Rb3Pr3P4S16 [P-1, no. 2]; r²SCAN+rVV10; electron effective mass: 5.20 m₀